DFT results

According to r2SCAN, a neutral Pb vacancy in BaPbCl4 (P4/mmm) (24-atom cell) has an avg. 1NN radial relaxation around the defect (+ outward, − inward) of 0.275 Å and a maximum displacement of a host atom from its unrelaxed position of 0.300 Å.
At the HSE06 level, the V_Zr[0] defect in Zr2Cr3Si (No. 194) (pure-element reservoirs, 36-atom supercell) (remark: doubtful: it includes the strain energy of another functional's geometry) shows an energy of formation of 3.68 eV.